Simulation summary

Task: estimate the PET-OMat-S (machine-learned potential) result for PdAu3Al4 (Cc) (remark: doubtful: the cell and its end members may not have kept one structure).
Answer: energy of mixing from AuAl and PdAl in the Pnma structure -10.09 meV/atom